DFT-r2SCAN predicts that NaTaSb2O8 (Cmmm) has an energy above the convex hull of 38 meV/atom, a cohesion energy of 5.11 eV/atom, a crystal density of 6.71 g/cm^3 and a ΔEf with SOC of -2.031 eV/atom.
DFT-r2SCAN gives Sr2YBiO6 (Fm-3m) an E_f of -2.58 eV/atom.
r²SCAN shifted to the HSE06 gap + SOC gives LaMgAuTe3 (P21/m) a calculated excess of the optical onset over the energy gap of 0.08 eV, a direct optical absorption onset E_onset at 10 μm⁻¹ of 2.02 eV, a direct absorption coefficient at 589 nm of 13 per μm and an ideal PCE at 0.5 μm absorber thickness (direct transitions only) of 8.2 %.
r²SCAN+rVV10 gives Cs2ZnTe2 (Ibam) an E_f of -1.08 eV/atom.